DFT results

## zero-bias junction of w-Al0.67Sc0.33N(0001) with Ti-terminated TiN(111) on both sides, 8 cation planes thick, ordered alloy with zigzag chains of the rarer cation, rock-salt TiN strained to fit the film, abrupt single-domain model, with Pt in place of the metal of the electrode's first plane at its top interface, polarized toward the top interface
TASK on r²SCAN+rVV10 geometries results
remark: the same calculation in HSE06 missed its lab check; the electrode is strained by up to 5.6%; an electrode reconstructed
electron barrier height for polarization directed away from the interface: 0.95 eV
electron Schottky barrier height with polarization pointing toward the interface: 2.79 eV
Schottky barrier for holes ΦBp (P away from the contact): 3.06 eV
φBp at the interface where P points from the film into the electrode: 1.22 eV

## a shorted capacitor of polar (Pca21) Hf0.5Zr0.5O2 (001) between Ti-ended TiN(111) electrodes, 8 cation planes thick, ordered alloy, rock-salt TiN strained to fit the film, abrupt single-domain model, polarization counted from cubic fluorite, with W in place of all the outermost cations and 1 O added for each outermost cation at its top interface, polarized away from the top interface
HSE06 band edges on the r²SCAN+rVV10 line-up results
remark: this method missed its lab check; the film became distorted at an interface
electron barrier height for polarization directed away from the interface: 2.62 eV
electron Schottky barrier height with polarization pointing toward the interface: 0.80 eV
Schottky barrier for holes ΦBp (P away from the contact): 3.13 eV
φBp at the interface where P points from the film into the electrode: 4.95 eV